{"compound": "NH2/NH-terminated β-Si3N4(0001) (6.0 NH2 nm⁻², 6.0 NH nm⁻²)", "system": "band of the Si-N stretch of NH2 bonded to Si (mixed with the rock of NH2 bonded to Si; one mode per cell) at the reacting site after the step N-MoCl4* + NH3 → N-MoCl3(NH2)* + HCl (earlier: MoCl5 binds at N-H and loses Cl as HCl; one surface proton had also moved), 1.5 nm² cell", "method": "r2SCAN+rVV10", "remark": "the product may have lower forms", "mean length of the stretching bonds [Å]": 1.700, "Cartesian force constant between the bond's two atoms (along the bond) [eV/Å²]": 23.3, "share of the named motion in the band [%]": 52}
{"compound": "(101) surface of α-cristobalite SiO2 with 4.9 Q³ silanols/nm²", "system": "band of the O-H stretch of weakly hydrogen-bonded OH bonded to Si (the 3rd highest in wavenumber of 3 such; one mode per cell) at the reacting site after the step O-H* + HfCp2Cl2 → O-Hf(C5H5)2Cl* + HCl, 1.6 nm² cell", "method": "GGA-PBEsol", "remark": "the product may have lower forms", "mean length of the stretching bonds [Å]": 0.982}
{"compound": "clean monoclinic HfO2(-111) surface", "system": "band of the symmetric N-C stretch of CH3 bonded to N (the lower in wavenumber of 2 such; one mode per cell) at the reacting site after the step SiMe2(NMe2)2 → SiMe2(NMe2)* + NMe2*, 1.3 nm² cell", "method": "GGA-PBEsol", "remark": "the product may have lower forms", "mean length of the stretching bonds [Å]": 1.472}